First-principles data

formula  case  theory  remark  fragmentation energy, N → 2 + 2 atoms, both fragments adsorbed [eV]
a 4-atom Mn cluster on bare Si(100), with buckled dimers (p(2×2))  lowest form found, unreacted with the surface  PBEsol  the same calculation in r2SCAN+rVV10 missed its lab check; includes a change of depth between the clusters; its magnetic state differs between methods; the flat form isn't level  0.90